DFT results

compound	case	functional	remark	lattice constant (fixed at the lone layer's) [Å]	change in the electrostatic potential step (vacuum above minus below) [mV]	switchable 2D polarization (half the magnitude of the change in the vertical dipole per area) [pC/m]	sliding barrier [meV per unit cell]	sliding barrier per area [meV/Å²]	peak interlayer shear stress [MPa]
an antiparallel bilayer of HfS2 sliding from AbC AcB to AbC BaC stacking	under a vertical pressure of 8 GPa, sites lettered from the bottom, anions in capitals	LDA	not checked against measurements	3.564	-51.0	0.226	50.96	4.631	1127